* Al3Pd on amorphous HfO2: r²SCAN (remark: a learned potential made the glass) Φ_m of the separated electrode 4.126 eV, unrelaxed work of separation 2.020 J m⁻²
* Be3Ni/amorphous HfSiO4 stack: r²SCAN (remark: a learned potential made the glass) Φ_m of the separated electrode 4.098 eV, unrelaxed work of separation 2.043 J m⁻²